Calculated properties

formula & space group & system & functional & remark & result \\
\hline
gas-phase reaction RuHBr2 → RuBr + HBr & - & - & transition-state theory on CCSD(T)//PBE0-D3(BJ) & not checked against measurements; the saddle lies below the separated products; spin-orbit coupling is treated only roughly; the program warned about an electronic state & log10 of the first-order rate coefficient at the high-pressure limit, in s⁻¹, at 200 °C -7.7; log10 of the first-order rate coefficient at the high-pressure limit, in s⁻¹, at 300 °C -3.5; log10 of the first-order rate coefficient at the high-pressure limit, in s⁻¹, at 400 °C -0.6 \\
HfC (hafnium carbide) & Fm-3m & bound Cl–vacancy pair, with the vacancy on the Hf site, & RPBE on rescaled r2SCAN geometries & not checked against measurements; the lone vacancy reconstructs, with host C displaced off the lattice sites & common logarithm of the vacancy content per matrix atom that puts half of the Cl in Cl–vacancy complexes at 100 °C -79.2; common logarithm of the vacancy content per matrix atom that puts half of the Cl in Cl–vacancy complexes at 400 °C -43.4; common logarithm of the vacancy content per matrix atom that puts half of the Cl in Cl–vacancy complexes at 800 °C -26.8 \\
rupture of the Si–N linkage of SiF₃–N(SiH₃)₂ (a molecular model of silicon nitride) on reaction with the F⁻ ion in water & - & 1 further explicit water, etchant at 1 mol/L, associative path & r2SCAN-D4/SMD//B3LYP-D4 & this method missed its lab check; with so few waters the barrier may be far off; ωB97M-V's Si-N barriers are far below those from measured etch rates & free energy of activation ΔG_act (25 °C, max. rise from reactants or any prior minimum) 61.7 kJ/mol; common logarithm of the transition-state theory (TST) rate per bond per second in 1 molar etchant at 25 °C 2.0 \\
adsorbate-free Mo(110) & - & band of the C-C stretch of CH3 bonded to C (mixed with the rock of CH2 bonded to C and Ru; the higher in wavenumber of 2 such; one mode per cell) at the reacting site after the step Ru(dmbd)(CO)3 → Ru(dmbd)(CO)2* + CO* (dmbd = 2,3-dimethylbutadiene), 1.1 nm² cell & r2SCAN+rVV10 & not checked against measurements; the product may have lower forms & per-cell infrared absorption intensity for light polarized normal to the surface 0.0 km/mol \\